Computed values

C5 W6 (C2/m), (110) face, slab thickness = 8.7 Å by r2SCAN → average nearest-neighbor distance ⟨d$_{NN}$⟩ 2.022 Å, separation of the film's two opposite outermost atomic planes 7.640 Å, minimum distance between any two atoms 1.954 Å
As1 Ga1 In2 P2 (Imm2), (010) face, slab thickness = 4.2 Å by PBE → average nearest-neighbor distance ⟨d$_{NN}$⟩ 2.457 Å, separation of the film's two opposite outermost atomic planes 4.665 Å, minimum distance between any two atoms 2.400 Å
rock-salt niobium carbide, (001) face, slab thickness = 13.3 Å by LDA → average nearest-neighbor distance ⟨d$_{NN}$⟩ 2.160 Å, separation of the film's two opposite outermost atomic planes 11.16 Å, minimum distance between any two atoms 2.056 Å
rock-salt ScSb (Fm-3m), (001) surface, 17.6 Å film by PBE → average nearest-neighbor distance ⟨d$_{NN}$⟩ 2.909 Å, separation of the film's two opposite outermost atomic planes 14.99 Å, minimum distance between any two atoms 2.844 Å
zinc chloride (R$\bar{3}$m), freestanding sheet, layer count 2 by rev-vdW-DF2 → average nearest-neighbor distance ⟨d$_{NN}$⟩ 2.473 Å, out-of-plane distance between the outermost atoms 8.623 Å, average interlayer spacing 5.864 Å
Au4 Mn1 (I4/m), (110) face, slab thickness = 13.7 Å by PBEsol → average nearest-neighbor distance ⟨d$_{NN}$⟩ 2.765 Å, separation of the film's two opposite outermost atomic planes 12.42 Å, minimum distance between any two atoms 2.693 Å
Ag1 Mg2 (I4/mmm), (001) face, slab thickness = 5.0 Å by PBEsol → average nearest-neighbor distance ⟨d$_{NN}$⟩ 2.817 Å, separation of the film's two opposite outermost atomic planes 3.108 Å, minimum distance between any two atoms 2.817 Å
Hf5 Te4 (I4/m), (001) face, slab thickness = 3.8 Å by PBE → average nearest-neighbor distance ⟨d$_{NN}$⟩ 2.823 Å, separation of the film's two opposite outermost atomic planes 3.199 Å, minimum distance between any two atoms 2.797 Å
15R-zinc sulfide (R3m), (11$\bar{2}$0) face, slab thickness = 7.6 Å by PBEsol → average nearest-neighbor distance ⟨d$_{NN}$⟩ 2.261 Å, separation of the film's two opposite outermost atomic planes 6.040 Å, minimum distance between any two atoms 2.237 Å
Br1 Cs4 P1 (R$\bar{3}$m), (11$\bar{2}$0) face, slab thickness = 15.6 Å by PBE → average nearest-neighbor distance ⟨d$_{NN}$⟩ 3.488 Å, separation of the film's two opposite outermost atomic planes 13.02 Å, minimum distance between any two atoms 3.268 Å
bcc molybdenum, (001) face, slab thickness = 9.4 Å by PBEsol → average nearest-neighbor distance ⟨d$_{NN}$⟩ 2.623 Å, separation of the film's two opposite outermost atomic planes 7.501 Å, minimum distance between any two atoms 2.598 Å
θ-tantalum nitride, (11$\bar{2}$0) face, slab thickness = 10.2 Å by PBEsol → average nearest-neighbor distance ⟨d$_{NN}$⟩ 2.156 Å, separation of the film's two opposite outermost atomic planes 8.605 Å, minimum distance between any two atoms 2.052 Å
alpha-zirconium monosilicide (Pnma), (100) face, slab thickness = 13.9 Å by PBEsol → average nearest-neighbor distance ⟨d$_{NN}$⟩ 2.566 Å, separation of the film's two opposite outermost atomic planes 12.31 Å, minimum distance between any two atoms 2.426 Å
Al1 Ga1 P2 (P3m1), (11$\bar{2}$0) face, slab thickness = 9.7 Å by PBE → average nearest-neighbor distance ⟨d$_{NN}$⟩ 2.351 Å, separation of the film's two opposite outermost atomic planes 8.105 Å, minimum distance between any two atoms 2.309 Å
β-Mn2V2O7 (C2/m), (010) surface, 12.8 Å film by r2SCAN → average nearest-neighbor distance ⟨d$_{NN}$⟩ 1.776 Å, separation of the film's two opposite outermost atomic planes 11.73 Å, minimum distance between any two atoms 1.697 Å
Co1 Fe2 Rh1 (P4/mmm), (110) face, slab thickness = 4.1 Å by PBEsol → average nearest-neighbor distance ⟨d$_{NN}$⟩ 2.384 Å, separation of the film's two opposite outermost atomic planes 2.038 Å, minimum distance between any two atoms 2.342 Å
Ta1 W2 (P$\bar{3}$m1), (10$\bar{1}$0) face, slab thickness = 3.9 Å by PBE → average nearest-neighbor distance ⟨d$_{NN}$⟩ 2.510 Å, separation of the film's two opposite outermost atomic planes 2.300 Å, minimum distance between any two atoms 2.378 Å
β-Sn (I41/amd), (101) surface, 22.7 Å film by PBE → average nearest-neighbor distance ⟨d$_{NN}$⟩ 2.997 Å, separation of the film's two opposite outermost atomic planes 19.67 Å, minimum distance between any two atoms 2.960 Å
Pb2SSe (P4/mmm), (110) surface, 11.9 Å film by LDA → average nearest-neighbor distance ⟨d$_{NN}$⟩ 2.763 Å, separation of the film's two opposite outermost atomic planes 8.832 Å, minimum distance between any two atoms 2.690 Å
niobium disilicide, (0001)-oriented film, approximately 13 Å thick, with Ta on the outermost Nb sites by PBE → average nearest-neighbor distance ⟨d$_{NN}$⟩ 2.599 Å, out-of-plane distance between the outermost atoms 11.20 Å, substituent–host NN distance in the slab 2.549 Å
Heusler TiCo2Mn (Fm-3m), (110) surface, 8.3 Å film by PBE (remark: doubtful) → average nearest-neighbor distance ⟨d$_{NN}$⟩ 2.462 Å, separation of the film's two opposite outermost atomic planes 6.334 Å, minimum distance between any two atoms 2.391 Å
NbSb2 (C2/m), (010) surface, 5.4 Å film by PBEsol → average nearest-neighbor distance ⟨d$_{NN}$⟩ 2.747 Å, separation of the film's two opposite outermost atomic planes 4.154 Å, minimum distance between any two atoms 2.579 Å
YSc2N3 (I4/mmm), (110) surface, 6.9 Å film by PBEsol → average nearest-neighbor distance ⟨d$_{NN}$⟩ 2.205 Å, separation of the film's two opposite outermost atomic planes 4.805 Å, minimum distance between any two atoms 2.146 Å
Nb1 Ta1 W3 (I4mm), (110) face, slab thickness = 6.8 Å by PBE → average nearest-neighbor distance ⟨d$_{NN}$⟩ 2.721 Å, separation of the film's two opposite outermost atomic planes 4.589 Å, minimum distance between any two atoms 2.648 Å